1. SnCuGeO5 in C2/c, on the lattice of CdSnGeO5: LDA magnetic moment per atom 0.12 μB per atom
2. CrNi6Si in P4/mmm: MS0 magnetic moment per atom 0.54 μB per atom
3. PbMoF6 in Fm-3m: r2SCAN magnetic moment per atom 0.25 μB per atom
4. Cr2YGe2 in I4/mmm: SCAN magnetic moment per atom 0.00 μB per atom
5. Pd2PtFe in P3m1, spins parallel: r2SCAN magnetic moment per atom 0.97 μB per atom
6. Ag4Ni3Rh in R3m: N12 magnetic moment per atom 0.07 μB per atom
7. VKCs2I6 in Fm-3m: TM magnetic moment per atom 0.20 μB per atom
8. gupeiite (triiron silicide), -1.2% uniaxial strain along [001]: LDA magnetic moment per atom 1.02 μB per atom [experimental value: unstrained Fe3Si (D0_3, Fm-3m): saturation moment per atom = 1.27 μB (6.5 K, bulk, prepared at 800 C)]